1. α-cristobalite SiO2(101) terminated by 4.9 non-geminal single silanol groups per nm², reaction O-Co(C5H5)* + MeOH → O-Co(OMe)* + CpH (co-reactant's ligand exchange; following O-H* + CoCp2 → O-Co(C5H5)* + CpH; the grafted Co is bonded to one O and one OH of the surface), 1.63 nm² surface cell: transition-state theory on ωB97M-V//r2SCAN+rVV10 (remark: r2SCAN+rVV10 missed its lab check on barriers; a spin crossing wasn't calculated; its electronic state is in doubt; the products lie above the transition state; the reference surface isn't in its lowest form; the reference surface relaxed to a lower form) log10(k/s⁻¹) from the adsorbed state at 100 °C 2.6, log10(k/s⁻¹) from the adsorbed state at 200 °C 4.7, log10(k/s⁻¹) from the adsorbed state at 300 °C 6.2, log10(k/s⁻¹) from the adsorbed state at 400 °C 7.2
2. Cl-covered Si(001)-2×1, reaction P(SiH3)3(g) + Cl* → P(SiH3)2* + SiH3Cl(g) (exchange with a surface group; the two bonds swap partners) at a surface Si atom, 2.36 nm² cell: transition-state theory on rev-vdW-DF2//r2SCAN+rVV10 (remark: not checked against measurements) log10(k/s⁻¹) from the adsorbed state at 800 °C 3.8, log10(k/s⁻¹) from the adsorbed state at 1000 °C 4.6
3. β-Si3N4(0001) with 6.0 F and 6.0 NH per nm², etch step (*N)SiF3 + Cl(g) → *N• + SiClF3(g) (Cl• breaking the last Si-N back bond, from the Si side; once the site has reacted with 2 HF), 1.50 nm² cell: transition-state theory on rev-vdW-DF2//r2SCAN+rVV10 (remark: r2SCAN+rVV10 missed its lab check on barriers; semilocal DFT tends to lower or remove radicals' barriers) log10(k/s⁻¹) from the adsorbed state at 25 °C 3.2, log10(k/s⁻¹) from the adsorbed state at 250 °C 7.1, log10(k/s⁻¹) from the adsorbed state at 600 °C 9.2
4. otherwise uncovered (110) surface of GaAs, reaction CH3* + H* → CH4(g) (recombinative desorption) at two top atoms that face each other across a trough (Ga-CH3 and As-H), 1.35 nm² surface cell: transition-state theory on RPBE//r2SCAN+rVV10 (remark: r2SCAN+rVV10 missed its lab check on barriers) log10 k (k in s⁻¹) at 400 °C 4.0, log10 k (k in s⁻¹) at 550 °C 5.6, log10 k (k in s⁻¹) at 700 °C 6.7
5. GaF3(01-12) with one added GaF3 unit, ligand transfer F* + AlCl(CH3)2 → CH3* + AlFCl(CH3), which hands CH3 to the added Ga atom (originally bonded to 6 F), 2.01 nm² cell: transition-state theory on r2SCAN+rVV10 (remark: this method missed its lab check on barriers; a higher saddle may lie on the way; a lower path may exist; the barrier may be largely the molecule's release from another site) log10(k/s⁻¹) from the adsorbed state at 150 °C -8.0, log10(k/s⁻¹) from the adsorbed state at 250 °C -4.1, log10(k/s⁻¹) from the adsorbed state at 350 °C -1.4
6. otherwise uncovered (110) surface of InP, reaction AsH2* → AsH* + H* (decomposition of an adsorbed fragment; the group's H moves to a surface P atom that is three or more bonds from its site) at two bonded surface atoms (In-AsH2 and P-H), 1.47 nm² surface cell: transition-state theory on rev-vdW-DF2//r2SCAN+rVV10 (remark: r2SCAN+rVV10 missed its lab check on barriers) log10 k (k in s⁻¹) at 400 °C 4.3, log10 k (k in s⁻¹) at 550 °C 5.7, log10 k (k in s⁻¹) at 700 °C 6.7
7. hydroxylated α-Al2O3(0001) (15.3 bridging OH nm⁻²), reaction O-H* + Ge(OEt)4 → O-Ge(OEt)3* + EtOH (first ligand exchange), 1.37 nm² supercell: transition-state theory on r2SCAN+rVV10 (remark: this method missed its lab check on barriers; the products lie above the transition state) log10(k/s⁻¹) from the adsorbed state at 100 °C 9.3, log10(k/s⁻¹) from the adsorbed state at 200 °C 10.0, log10(k/s⁻¹) from the adsorbed state at 300 °C 10.5, log10(k/s⁻¹) from the adsorbed state at 400 °C 10.8
8. bare Si(001)-(2×1) surface, biaxial strain +3.0%, reaction Bi (second layer) + Si (top layer) → Bi (top layer) + Si (second layer) (direct exchange between the top two layers; the two bonded atoms swap places directly, with no adatom or vacancy to help), 2.51 nm² surface cell: transition-state theory on RPBE//r2SCAN+rVV10 (remark: not checked against measurements; a bare dimer is flat rather than buckled in some state; its electronic state is in doubt; on this stretched face a flat dimer may be lower) lg(k/s⁻¹), intermediate → TS, at 400 °C 9.4, lg(k/s⁻¹), intermediate → TS, at 600 °C 10.3, lg(k/s⁻¹), intermediate → TS, at 800 °C 10.8, lg(k/s⁻¹), intermediate → TS, at 1000 °C 11.1